DFT results

Crystal, Symmetry, Theory, Remark, Result, lab value
LaZr₂Co₂, "I4/mmm, #139", DFT-r2SCAN, "The state that began with all its spins parallel has lost its moments, and lies 2.3 meV per spin above this order in r2SCAN, which is far less than parallel spins do in the model. So its spins don't follow the model, and none of these values can be relied on", Θ_CW -24 K, -
BaYCuCoO₅, "P4/nmm, #129", DFT-r2SCAN, -, Θ_CW -90 K, -
Y3NiAlS7, P63, DFT-r2SCAN, -, Θ_CW -116 K, -
Ba₈Fe₈O₂₁, "P1, #1", DFT-r2SCAN, -, Θ_CW -794 K, -
Nb₅VRh₂, "P-4m2, #115", DFT-r2SCAN, -, Θ_CW 16 K, -
Zr₂FeSi₂, "Immm, #71", DFT-r2SCAN, -, Θ_CW -50 K, -
Y₂Mg₂Co, "C2/c, #15", DFT-r2SCAN, -, Θ_CW -41 K, -
Zr₈Co₂IrCu, "C222, #21", DFT-r2SCAN, -, Θ_CW 109 K; spin-wave exchange stiffness D 2410 meV Å²; exchange stiffness A 1.5 pJ/m, -
MgV₂Ir₃, "P4/mmm, #123", DFT-r2SCAN, -, Θ_CW 242 K, -
Ti₆PdZn, "Pm-3, #200", DFT-r2SCAN, "With all its spins parallel, the crystal lies 6.2 meV per spin above this order in r2SCAN, which is far more than in the model. So its spins don't follow the model, and none of these values can be relied on", Θ_CW 174 K, -
LiIn₂VCl₅, "Cmc2₁, #36", r2SCAN+U+rVV10, -, Θ_CW 4.2 K, -
LaSc₂Zn₃, "P4/mmm, #123", DFT-r2SCAN, -, Θ_CW 61 K, -
LaCoZn₂, "Cmcm, #63", DFT-r2SCAN, -, Θ_CW 69 K, -
ZrMnC, P-62m, DFT-r2SCAN, -, Θ_CW 600 K, -
Mn₂O₃F, "Amm2, #38", DFT-r2SCAN, -, Θ_CW -198 K, -
EuYb2SbI3, P4/mmm, r2SCAN+U, -, Θ_CW -23 K, -
Ta2FePt, P4/mmm, DFT-r2SCAN, -, Θ_CW 201 K; largest spin-wave velocity 40 km s⁻¹, -
MoNi₄Pt₃, "I4/mmm, #139", DFT-r2SCAN, -, Θ_CW 56 K, -
V3AsTe3, P63/m, DFT-r2SCAN, -, Θ_CW -8.4 K, -
BaMn₄O₈, "I4/m, #87", DFT-r2SCAN, -, Θ_CW 329 K, -
CoRhSb₂, "Pnnm, #58", DFT-r2SCAN, -, Θ_CW 47 K, -
CaRu2, P63/mmc, DFT-r2SCAN, -, Θ_CW 168 K, -
HfCoGa, "P-62m, #189", DFT-r2SCAN, -, Θ_CW 176 K, -
rock-salt EuSe, Fm-3m, r2SCAN+U, -, Θ_CW 13 K, Curie-Weiss temperature = 9 K (undoped)
SrFe₄O₈, "P-1, #2", DFT-r2SCAN, -, Θ_CW -499 K, -
CuMnSbO₆, "P4₂nm, #102", DFT-r2SCAN, -, Θ_CW -65 K, -
Cr2GeVS6, R3, DFT-r2SCAN, -, Θ_CW -46 K, -
EuAg₂, "Imma, #74", r2SCAN+U, -, Θ_CW 3.7 K, -
La₄FeSn, "Immm, #71", DFT-r2SCAN, -, Θ_CW 514 K, -
MnS2, C2/m, r2SCAN+rVV10, -, Θ_CW 53 K, MnS2 (Pa-3): Curie-Weiss temperature = -590 K
Co₄AuAl₅, "P4/mmm, #123", DFT-r2SCAN, "The state that began with all its spins parallel has moments of quite other sizes, and lies 11 meV per spin above this order in r2SCAN, which is far less than in the model. So its spins don't follow the model, and none of these values can be relied on", Θ_CW 13 K, -
Cu₁₀Fe₂Sb₄S₁₃, "I-42m, #121", DFT-r2SCAN, -, Θ_CW 78 K, -